Computed values

tetragonal perovskite BaTiO3 by DFT-HSE06 (remark: doubtful: two programs disagree under PBEsol) -> strong-absorption onset (α = 10 μm⁻¹) 4.376 eV
F8 K2 La1 Lu1 in P4/mmm, (1+1) SL by HSE03 -> strong-absorption onset (α = 10 μm⁻¹) 9.381 eV, optical reflectivity at a wavelength of 589 nm 4.110 %, refractive index at 589 nm 1.509, extinction coefficient k at 589 nm 0.000, refractive index at 193 nm 1.604, extinction coefficient k at 193 nm 0.000
Al2 Br1 Cl1 S1 Se1 in Pm, (2+2) SL by GW (G0W0 from HSE06) -> strong-absorption onset (α = 10 μm⁻¹) 6.508 eV, optical reflectivity at a wavelength of 589 nm 10.25 %, refractive index at 589 nm 1.942, extinction coefficient k at 589 nm 0.000, refractive index at 193 nm 2.616, extinction coefficient k at 193 nm 0.120
Pb1 S1 Se1 in P21212, (2+2) SL by HLE16 -> strong-absorption onset (α = 10 μm⁻¹) 1.971 eV, optical reflectivity at a wavelength of 589 nm 26.05 %, refractive index at 589 nm 2.949, extinction coefficient k at 589 nm 0.598, refractive index at 193 nm 1.220, extinction coefficient k at 193 nm 1.480
S2 Y1 in Immm by r2SCAN-L -> strong-absorption onset (α = 10 μm⁻¹) 3.255 eV, optical reflectivity at a wavelength of 589 nm 23.50 %, refractive index at 589 nm 2.880, extinction coefficient k at 589 nm 0.050, refractive index at 193 nm 2.103, extinction coefficient k at 193 nm 1.792
chalcopyrite CuBS2 by DFT-PBEsol -> strong-absorption onset (α = 10 μm⁻¹) 2.945 eV, optical reflectivity at a wavelength of 589 nm 29.23 %, refractive index at 589 nm 3.354, extinction coefficient k at 589 nm 0.012, refractive index at 193 nm 2.581, extinction coefficient k at 193 nm 1.238
Ge1 Se2 in I-42d by r2SCAN+D3(BJ) -> strong-absorption onset (α = 10 μm⁻¹) 2.499 eV, optical reflectivity at a wavelength of 589 nm 27.24 %, refractive index at 589 nm 3.183, extinction coefficient k at 589 nm 0.002, refractive index at 193 nm 1.977, extinction coefficient k at 193 nm 1.849; vs observed: Ge1 Se2 (phase not stated): refractive index 2.83 (at 589 nm, middle principal value)
Ba1 O6 Pb1 Ti2 in P4mm, (1+1) SL by DFT-PBEsol -> strong-absorption onset (α = 10 μm⁻¹) 3.013 eV, optical reflectivity at a wavelength of 589 nm 23.82 %, refractive index at 589 nm 2.907, extinction coefficient k at 589 nm 0.002, refractive index at 193 nm 2.057, extinction coefficient k at 193 nm 1.739
Ca1 O4 Sb2 in C2/m by revM06 -> strong-absorption onset (α = 10 μm⁻¹) 5.519 eV, optical reflectivity at a wavelength of 589 nm 12.08 %, refractive index at 589 nm 2.066, extinction coefficient k at 589 nm 0.000, refractive index at 193 nm 2.962, extinction coefficient k at 193 nm 0.418
Al1 Cu2 O4 Sc1 in R-3m, (2+2) SL by DFT-r2SCAN -> strong-absorption onset (α = 10 μm⁻¹) 2.714 eV, optical reflectivity at a wavelength of 589 nm 19.59 %, refractive index at 589 nm 2.588, extinction coefficient k at 589 nm 0.001, refractive index at 193 nm 1.860, extinction coefficient k at 193 nm 0.860
Ge1 O4 Ti1 in I41/a by DFT-PBEsol -> strong-absorption onset (α = 10 μm⁻¹) 2.774 eV, optical reflectivity at a wavelength of 589 nm 23.06 %, refractive index at 589 nm 2.848, extinction coefficient k at 589 nm 0.000, refractive index at 193 nm 2.229, extinction coefficient k at 193 nm 1.701
Al2 Cl2 S1 Se1 in Pm by PBEsol+D3 -> strong-absorption onset (α = 10 μm⁻¹) 4.282 eV, optical reflectivity at a wavelength of 589 nm 13.91 %, refractive index at 589 nm 2.190, extinction coefficient k at 589 nm 0.000, refractive index at 193 nm 1.911, extinction coefficient k at 193 nm 1.461